Calculated properties

Compound & Functional & Remark & Result \\
\hline
P-3m1 CaMg2N2(0001) on I-42d AgInTe2(110) & r²SCAN+rVV10 & - & separation work 0.54 J/m2; minimum atom–atom distance between film and substrate 2.13 Å; interfacial dipole energy -1.68 eV \\
tetragonal Ta$_2$Ni(211)/rhombohedral KPrO$_2$(10$\bar{1}$4) interface & r²SCAN+rVV10 & this method failed a lab check: work of separation & separation work 1.58 J/m2 \\